First-principles data

Task: estimate the r²SCAN+rVV10 result for aminated m-HfO$_2$(001) (initially 3.8 μ-NH$_2$ nm⁻² and 3.8 μ-OH nm⁻²) at an adsorbed HF coverage of 0.9 nm⁻² (A = 1.05 nm² per surface cell) (remark: a rebuilt layer, which a real surface needn't reach; the starting surface has a lower form).
Answer: mean Bader charge (added F bonded to 2 Hf) -0.79 e and mean F-Hf bond length (added F bonded to 2 Hf) 2.152 Å